We ran r2SCAN on Mg₂ZrRh₃ intermetallic (space group P4/mmm) and found that its calculated band gap is 0.00 eV.

When the manganese zirconium sulfide Mn₃Zr₃S₈ (space group R3̄m) is calculated with HSE06, the calculated band gap is 0.00 eV.

When Ca₂BO₃Cl (space group P2₁/c) is calculated with r2SCAN, the calculated band gap is 5.33 eV.

When GaVO4 (space group Cmcm) is calculated with HSE06, the calculated band gap is 4.76 eV.

When the barium magnesium plutonium oxide Ba₃MgPu₂O₉ (space group P3̄m1) is calculated with r²SCAN+U, the calculated band gap is 1.80 eV.

When RhBa₆P₂I₃ (space group C2/m) is calculated with HSE06, the calculated band gap is 1.92 eV.

When the lithium gold neptunium oxide Li₂AuNpO₆ (space group C2/m) is calculated with HSE06, the calculated band gap is 2.04 eV.

We ran HSE06 on PbZr3O4F6 (space group Fm-3m) and found that its calculated band gap is 4.10 eV.

When Ho₃ONSe₂ (space group C2/m) is calculated with HSE06 (remark: 4f levels left out), the calculated band gap is 2.99 eV.

We ran HSE06 on the barium palladium tin selenide BaPd₂SnSe₄ (space group I4̄2m) and found that its calculated band gap is 0.00 eV.

We ran r2SCAN on the scandium cobalt silicide Sc₃CoSi₃ (space group C2/m) and found that its calculated band gap is 0.00 eV.

We ran HSE06 on Na6SbP (space group P-6m2) and found that its calculated band gap is 0.86 eV.

We ran r²SCAN+rVV10 on SrPbS2 (space group P4/mmm) and found that its calculated band gap is 1.13 eV.

We ran HSE06 on K2AcUS4 (space group P2/m) and found that its calculated band gap is 1.02 eV.

We ran HSE06 on the calcium silver sulfide Ca₆Ag₂S (space group P2₁/c) and found that its calculated band gap is 0.00 eV.

When BeNa₂Ge₂O₆ (space group Fdd2) is calculated with HSE06, the calculated band gap is 5.43 eV.

When Fe3O2F4 (space group Pm) is calculated with HSE06, the calculated band gap is 1.49 eV.

When C₃H₆N₈O₃ (space group P2₁/c) is calculated with r²SCAN+rVV10, the calculated band gap is 2.80 eV.

We ran HSE06 on indium bismuthide (InBi) (space group I4/m) and found that its calculated band gap is 0.00 eV.

When the cadmium neptunium oxide CdNpO₄ (space group Cmmm) is calculated with HSE06, the calculated band gap is 3.26 eV.

We ran HSE06 on the strontium cadmium oxide Sr₃CdO₄ (space group Cmmm) and found that its calculated band gap is 3.55 eV.

When the cesium lead iron chloride Cs₂PbFeCl₆ (space group Immm) is calculated with r²SCAN+U+rVV10, the calculated band gap is 2.98 eV.

We ran HSE06 on RbK2As (space group Fm-3m) and found that its calculated band gap is 1.48 eV.

We ran r2SCAN on K2SrOsO6 (space group I4/m) and found that its calculated band gap is 1.32 eV.